clean Ag(111) single-crystal surface, ordered monolayer of the phosphonic acid C12H24F3O3P (R-PO(OH)2 → RPO3H* + ½ H2, R = 12,12,12-trifluorododecyl), packing density 3.47 molecules/nm², 1 per supercell | rev-vdW-DF2 (remark: not checked against measurements) | average reaction energy per adsorbate (uncoated surface and gas as reference, negative = favourable): -2.02 eV | monolayer formation energy per unit area from the uncoated surface and the gas (negative if favourable): -7.0 eV/nm² | work function Φ of the uncoated substrate: 4.81 eV
bare GaN(10-10), ordered monolayer of the phosphonic acid C11H25O3P (R-PO(OH)2 → RPO3H* + H*, R = undecyl, H* on a surface anion), 4.06 molecules per nm², 2 per cell | BEEF-vdW on rev-vdW-DF2 geometries (remark: not checked against measurements; protons moved, so the layer isn't quite the equation's product) | average reaction energy per adsorbate (uncoated surface and gas as reference, negative = favourable): -4.62 eV
bare W(110), ordered monolayer of the phosphonic acid C18H39O3P (R-PO(OH)2 → RPO3H* + ½ H2, R = octadecyl), 4.72 molecules per nm², 1 per cell | rev-vdW-DF2 (remark: not checked against measurements) | average reaction energy per adsorbate (uncoated surface and gas as reference, negative = favourable): -4.30 eV | monolayer formation energy per unit area from the uncoated surface and the gas (negative if favourable): -20.3 eV/nm² | work function Φ of the uncoated substrate: 5.07 eV
clean Rh(111) single-crystal surface, ordered monolayer of the phosphonic acid C10H6F17O3P (R-PO(OH)2 → RPO3H* + ½ H2, R = 1H,1H,2H,2H-perfluorodecyl), packing density 3.22 molecules/nm², 2 per supercell | r2SCAN+rVV10 on rev-vdW-DF2 geometries (remark: not checked against measurements) | average reaction energy per adsorbate (uncoated surface and gas as reference, negative = favourable): -2.46 eV | work function Φ of the uncoated substrate: 5.25 eV
Si(111), with one OH on each top Si atom, ordered monolayer of the aminosilane C14H16F17NSi (O-H* + R-SiMe2(NMe2) → O-SiMe2R* + HNMe2, R = 1H,1H,2H,2H-perfluorodecyl), packing density 2.23 molecules/nm², 2 per supercell | optB88-vdW on rev-vdW-DF2 geometries (remark: not checked against measurements) | average reaction energy per adsorbate (uncoated surface and gas as reference, negative = favourable): -1.95 eV
pristine TiN(100), ordered monolayer of C6H6O (R-OH → RO* + ½ H2, R = phenyl), packing density 3.2 molecules/nm², 2 per supercell | r2SCAN+rVV10 on rev-vdW-DF2 geometries (remark: not checked against measurements; a ring has leant over, and binds through its carbons) | average reaction energy per adsorbate (uncoated surface and gas as reference, negative = favourable): -2.06 eV
4H-SiC(0001), with one OH on each top Si atom, ordered monolayer of the silanetriol C11H26O3Si (O-H* + R-Si(OH)3 → O-Si(OH)2R* + H2O, R = undecyl), packing density 4.07 molecules/nm², 1 per supercell | r2SCAN+rVV10 on rev-vdW-DF2 geometries (remark: not checked against measurements; on the hexagonally stacked one of this polytype's two terraces; the silanes aren't cross-linked) | average reaction energy per adsorbate (uncoated surface and gas as reference, negative = favourable): -1.33 eV
hydroxylated α-Al₂O₃(0001) (15.3 bridging OH/nm²), ordered monolayer of the aminosilane C10H12F5NSi (O-H* + R-SiMe2(NMe2) → O-SiMe2R* + HNMe2, R = pentafluorophenyl), packing density 3.41 molecules/nm², 2 per supercell | r2SCAN+rVV10 on rev-vdW-DF2 geometries (remark: not checked against measurements; includes a rearrangement of the surface) | average reaction energy per adsorbate (uncoated surface and gas as reference, negative = favourable): 1.05 eV
adsorbate-free rutile-type GeO₂(110), ordered monolayer of the thiol C10H5F17S (R-SH → RS* + H*, R = 1H,1H,2H,2H-perfluorodecyl, H* on a surface anion), packing density 3.74 molecules/nm², 2 per supercell | r2SCAN+rVV10 on rev-vdW-DF2 geometries (remark: not checked against measurements; sensitive to the slab's thickness) | average reaction energy per adsorbate (uncoated surface and gas as reference, negative = favourable): -2.19 eV
bare hexagonal La2O3(0001), ordered monolayer of the amine C12H27N (R-NH2 → RNH2*, R = dodecyl), 4.99 molecules per nm², 2 per cell | BEEF-vdW on rev-vdW-DF2 geometries (remark: not checked against measurements) | average reaction energy per adsorbate (uncoated surface and gas as reference, negative = favourable): -0.38 eV
clean Al(111) single-crystal surface, ordered monolayer of the alkyne C6H10 (R-C≡CH → RCC* + ½ H2, R = butyl), packing density 3.63 molecules/nm², 1 per supercell | BEEF-vdW on rev-vdW-DF2 geometries (remark: not checked against measurements; a thicker slab binds a little more weakly) | average reaction energy per adsorbate (uncoated surface and gas as reference, negative = favourable): -0.62 eV
clean Mo(110) single-crystal surface, ordered monolayer of the alcohol C8H18O (R-OH → RO* + ½ H2, R = octyl), packing density 3.58 molecules/nm², 1 per supercell | BEEF-vdW on rev-vdW-DF2 geometries (remark: not checked against measurements) | average reaction energy per adsorbate (uncoated surface and gas as reference, negative = favourable): -1.88 eV | work function Φ of the uncoated substrate: 4.79 eV